Simulation summary

amorphous InGaZnO4, Zn atom (neighbours O at 1.90, 1.96 and 1.98 Å; nearest metal Zn at 3.14 Å; 2.8 Å from the defect) at interstitial H (charge +1; as a hydroxyl; nearest metals Zn at 2.3 Å, Ga at 2.4 Å, Zn at 2.8 Å, In at 3.0 Å and Ga at 3.1 Å) by HSE06 on r2SCAN geometries (remark: such values missed their lab check; a learned potential made the glass; the structure isn't a minimum in HSE06; includes a lasting rearrangement of the glass) => ⁶⁷Zn quadrupolar coupling constant C_Q 34.0 MHz, electric-field-gradient (EFG) asymmetry η 0.66